Simulation summary

Task: estimate the PET-MAD-S 1.6 (machine-learned potential) result for RaMgAsH (space group P3m1) (remark: without LO-TO splitting).
Answer: highest phonon wavenumber at q = 0 (without LO–TO splitting) 1021 cm-1